According to RPBE, (10-15)/(10-15) symmetric tilt interface with common [1-210] axis between two grains of hcp Ti (remark: the same calculation in r2SCAN missed its lab check) has a GB energy of 0.833 J/m^2.